amorphous GaZnO_x (Ga/Zn = 1/2), O atom (of those within 4 Å) whose 1s level changes most at an O vacancy (charge 0) by LAK with a full core hole on r2SCAN geometries (remark: such values missed their lab check; a learned potential made the glass; some sites include a lasting rearrangement of the glass) → onset energy E_onset of the O K absorption edge at 0.25 Mb (average of 28 site values, 1 eV broadening, calibrated against the measured ZnO peak) 532.00 eV, lower end of the range of oxygen K-edge onsets across 28 sites (defined at 0.25 Mb, 1 eV spectral broadening, energy axis calibrated with the measured ZnO peak) 531.07 eV, 28-site maximum of the O K-shell photoabsorption threshold Eth (0.25 Mb crossing, 1 eV smearing, calibrated to the experimental ZnO peak position) 533.29 eV, variability (1 SD) of the O K-edge absorption threshold across 28 sites 0.50 eV, mean O K-edge leading-edge position at 0.25 Mb for the 6 sites with 2 Ga and 1 Zn in the first coordination shell (1 eV broadening, calibrated to the experimental ZnO peak position) 532.38 eV, mean O K-edge leading-edge position at 0.25 Mb for the 5 sites with 1 Ga and 2 Zn in the first coordination shell (1 eV broadening, calibrated to the experimental ZnO peak position) 532.00 eV
amorphous In-Ga-Zn oxide (In:Ga:Zn = 2:1:2), O atom (neighbours Ga at 1.86 Å (which has 4 O), Zn at 2.00 Å (4 O), In at 2.19 Å (5 O), In at 2.57 Å (4 O); 2.23 Å from the defect) at an O vacancy (charge 0; the missing O was bonded to 2 In and 1 Ga; nearest metals In at 1.5 Å, In at 2.0 Å, Ga at 2.1 Å, Ga at 3.2 Å and Zn at 3.4 Å), 1 eV broadening, energy scale calibrated to ZnO's measured peak by LAK with a full core hole on r2SCAN geometries (remark: such values missed their lab check; a learned potential made the glass) → onset energy of the oxygen K-edge NEXAFS spectrum at the 0.25 Mb level 531.78 eV, spectral centroid Ec of the oxygen K-edge absorption in the range 528 to 548 eV 538.45 eV, position of the 1st of 4 absorption peaks at the O K edge 533.2 eV, O K-edge XAS peak position (peak 2 of 4) 535.8 eV, E_peak (O K-edge absorption, peak 3 of 4) 541.9 eV, location of the 4th of 4 maxima in the O K-edge absorption cross-section 544.6 eV
amorphous InZnO_x (In/Zn = 5/1), O atom (neighbours In at 2.07 Å (which has 5 O), In at 2.10 Å (6 O), In at 2.20 Å (6 O)), defect-free, quenched sample 2, rearranged to a lower form, 1 eV broadening, energy scale calibrated to ZnO's measured peak by LAK with a full core hole on r2SCAN geometries (remark: such values missed their lab check; a learned potential made the glass) → onset energy of the oxygen K-edge NEXAFS spectrum at the 0.25 Mb level 531.10 eV, spectral centroid Ec of the oxygen K-edge absorption in the range 528 to 548 eV 538.19 eV, position of the 1st of 4 absorption peaks at the O K edge 533.3 eV, O K-edge XAS peak position (peak 2 of 4) 535.6 eV, E_peak (O K-edge absorption, peak 3 of 4) 537.8 eV, location of the 4th of 4 maxima in the O K-edge absorption cross-section 547.0 eV
amorphous InGaZnO4 of low density (4.75 g/cm³), O atom (neighbours Zn at 2.04 Å (which has 4 O), In at 2.11 Å (5 O), In at 2.15 Å (6 O), In at 2.20 Å (5 O)), defect-free, quenched sample 5, 1 eV broadening, energy scale calibrated to ZnO's measured peak by r2SCAN with a full core hole (remark: such values missed their lab check; a learned potential made the glass) → onset energy of the oxygen K-edge NEXAFS spectrum at the 0.25 Mb level 531.71 eV, spectral centroid Ec of the oxygen K-edge absorption in the range 528 to 548 eV 538.50 eV, position of the 1st of 3 absorption peaks at the O K edge 533.6 eV, O K-edge XAS peak position (peak 2 of 3) 536.8 eV, E_peak (O K-edge absorption, peak 3 of 3) 539.8 eV